Computed values

gamma-CuI(110) surface in F4̄3m, no. 216, 6.3 Å thick / BLYP / theoretical smallest direct gap 1.874 eV; vs expt.: bulk CuI (zincblende, F-43m): band gap 3.1 eV
TiMo₂Si₂C₅ in P3m1, no. 156, neutral vacancy on the carbon sublattice (site 1 of 5), 40-atom simulation cell, with respect to the elemental phases / LDA (remark: doubtful: it includes the strain energy of another functional's geometry) / formation energy 0.85 eV
Ta₃NbSe₈ in P3̄m1, no. 164 / r2SCAN+D3(BJ) / density of states within about 0.4 eV of the Fermi level 0.495 states/eV per atom / energy of mixing from TaSe2 and NbSe2 in the P-3m1 structure -2.071 meV/atom
MgYPdAg in F-43m, (110) surface, 21.6 Å film / PBEsol / surface energy 1.06 J/m2
CaYCu2Ga4 in Amm2 / PBEsol (remark: without LO-TO splitting) / highest zone-center phonon frequency 232 cm-1
Ti₄SiC₂Sb(112̄0) surface in P6̄m2, no. 187, 4.7 Å thick / optPBE-vdW / work function 3.97 eV
Ti₂CPb in C2/m, no. 12 / PBEsol / elastic Debye temperature 356.9 K
PtCuAl₆ in Pmmm, no. 47 / MVS (remark: doubtful) / density of states within about 0.4 eV of the Fermi level 0.331 states/eV per atom
In₅GaP₂As₄ in P3m1, no. 156, zinc replacing gallium, on 1 of 4 sublattice sites / HSE06 / theoretical widest gap near the Fermi level 0.630 eV / theoretical gap between filled and empty levels 0.000 eV
Mg₂AgAlSe₄(100) surface in I4̄2m, no. 121, 8.9 Å thick / HSE06 / theoretical band gap 2.09 eV
Fe₃PtNi₂(100) surface in Cmmm, no. 65, 5.4 Å thick / EAM (force field) / surface energy 2.10 J/m2
Sr₂ZnGeN in P1̄, no. 2 / HSE12s / density of states within about 0.4 eV of the Fermi level 0.438 states/eV per atom